alpha-Al2O3, Br on the O site, net magnetization 1 μB (q = +4), 2 μB (q = +3), metastable geometry for q = +3 by r2SCAN meta-GGA (remark: it has rearranged away from the named sites; one charge is never the lowest (negative U); the spin is unsure; a lower electronic state was found; an unsure charge correction; such energies were too low in their lab check) -> vertical transition energy for radiative electron capture, initial charge state +4 4.51 eV, E_opt (vertical), hole photoionization to the valence band from charge +4 2.64 eV